Formula	Space group	Case	Functional	Remark	Isotropic ¹¹B hyperfine coupling a [MHz]	Axial ¹¹B hyperfine coupling b (A∥ = a + 2b) [MHz]	Quadrupole coupling eQVzz/h of ¹¹B [MHz]	Net spin on the atom (in its Voronoi cell) [electrons]
BN	F-43m	Mn on B's site, charge 0, spin 2, about D2d symmetry, nucleus: B with 4 N at 1.56 Å, 3.62 Å from the atom with the most spin, mean of 6 alike	PBEsol on HSE06 geometries	the ground state is unsure	0.03	0.53	-0.05	0.001